Calculated properties

rhombohedral TlIn2GaCl6 (R3)
functional: r2SCAN with spin–orbit coupling
spin splitting of the valence band: 1 meV
conduction-band spin splitting: 10 meV
conduction-band spin-splitting coefficient α: 0.14 eV Å

monoclinic Ba2CuSi2O7
functional: r2SCAN
hole effective mass m_h* at 10° to the [101] axis: 3.5 m_e
hole effective mass m_h* at 11° to the [10−1] axis: 8.3 m_e

CsIn2CrF6 (Pnnm)
functional: r2SCAN+U
magnetic moment: 0.30 Bohr magnetons per atom

monoclinic C6H8ClNO3 (P21/c)
functional: r2SCAN+rVV10
magnitude of the Cl quadrupole coupling constant: 5.61 MHz
highest Cl NQR frequency: 3.14 MHz

Ta6IrSn (Pm-3)
functional: r2SCAN
real permittivity ε′ at 633 nm: -5.4
dielectric loss factor ε″ at 633 nm wavelength: 41

orthorhombic Pd3Sb (Pmmn)
functional: r2SCAN
reflectivity (450 nm): 46 %
reflectivity (550 nm): 54 %
reflectivity (633 nm): 56 %
reflectivity (650 nm): 56 %

monoclinic Ag2NpO4 (C2/m)
functional: HSE06
calculated E_gap: 2.53 eV

trigonal KSrPrBr6 (P-31c)
functional: r2SCAN+rVV10
effective mass of holes in the a–b plane: 8.9 m_e
c-axis hole mass m_h,c: 1.2 m_e

monoclinic C2H7Cl2MnNO2 (C2/c)
functional: r2SCAN+U+rVV10
band gap pressure coefficient: -85.1 meV/GPa
calculated derivative of the band gap with respect to ln V: 1.99 eV
calculated a_V (lowest direct gap): 1.99 eV
slope of ln(magnetic moment) vs. ln(volume): 0.03
incompressibility K: 23.4 GPa

Rb2MnBr5 (I4mm)
functional: r2SCAN+U+rVV10 shifted to the HSE06 gap
calculated blueshift of the absorption onset from the bandgap: 0.19 eV
direct absorption edge (α = 10 μm⁻¹): 1.41 eV
589 nm absorption coefficient due to k-conserving transitions: 12 per μm
maximum theoretical PV efficiency for a 0.5-micrometer-thick absorber (direct absorption only): 26.7 %

Fe2Ga9 (P21/c)
functional: r2SCAN
Fe 3d contribution to N(E_F) in states per eV per Fe atom: 0.71
Ga 4s contribution to N(E_F) in states per eV per Ga atom: 0.034
Ga 4p contribution to N(E_F) in states per eV per Ga atom: 0.15

SrCuGa3 (Cmcm)
functional: r2SCAN
real permittivity ε′ at 633 nm: -12
dielectric loss factor ε″ at 633 nm wavelength: 16

orthorhombic TiNb5Mn6 (Immm)
functional: r2SCAN
worst-axis resistivity scaling figure of merit ρ_0 × λ: 16.0 ×10⁻¹⁶ Ω m²

hexagonal LiBeSb (P63mc)
functional: r2SCAN
electron density-of-states effective mass: 1.4 m_e
effective density of states for electrons at T = 300 K: 4.2e+19 per cm³
energy difference between the first and second conduction bands: 0.62 eV
hole effective mass: 0.24 m_e
valence band DOS mass: 0.35 m_e
300 K effective density of valence-band states N_V: 5.1e+18 per cm³

Ti4Cr2In3C3 (C2/c)
functional: r2SCAN
shortest Cr–C bond length: 2.07 Å
shortest Ti–C bond length: 2.10 Å
shortest Cr–In bond length: 2.96 Å

CePtH5 (Imm2)
functional: r2SCAN
shortest Pt–H bond length: 1.64 Å
shortest Ce–H bond length: 2.37 Å

MgCdSe2 (P-4m2)
functional: r2SCAN+rVV10
splitting of the top two valence bands: 0.00 eV

tetragonal FrRa2Nb3O10 (P4/mmm)
functional: r2SCAN shifted to the HSE06 gap
static refractive index n(0): 2.09
electronic contribution to the dielectric constant: 4.38
index of refraction n for 589 nm light: 2.15
long-wavelength Δn: 0.011
birefringence at 589 nm: 0.003
Abbe number: 24

AgPdO(PO4) (P-1)
functional: r2SCAN shifted to the HSE06 gap
static refractive index n(0): 3.62
electronic contribution to the dielectric constant: 13.1
index of refraction n for 589 nm light: 2.99
long-wavelength Δn: 1.820
birefringence at 589 nm: 1.637
direct absorption edge (α = 1 μm⁻¹): 0.68 eV

rhombohedral Rb2HgNpCl6 (R3)
functional: r2SCAN+U
atomic volume: 40.8 Å³/atom

tetragonal Ca2EuSbBr3 (P4/mmm)
functional: r2SCAN+rVV10
average atomic basin volume of calcium from Bader analysis: 15.0 Å3
average atomic basin volume of europium from Bader analysis: 21.2 Å3
average atomic basin volume of antimony from Bader analysis: 50.8 Å3
average atomic basin volume of bromine from Bader analysis: 42.2 Å3

monoclinic CdTeAt (C2/m)
functional: r2SCAN+rVV10
valence band DOS mass: 1.2 m_e
300 K effective density of valence-band states N_V: 3.2e+19 per cm³
splitting of the top two valence bands: 0.38 eV

hexagonal Rb3ScSi2O7 (P63/mmc)
functional: r2SCAN
oxygen 2p occupation number per atom: 5.2
occupied O 2p band centre relative to the VBM: -2.21 eV

orthorhombic CaZr2F11 (Ibam)
functional: r2SCAN
atomic volume: 15.1 Å³/atom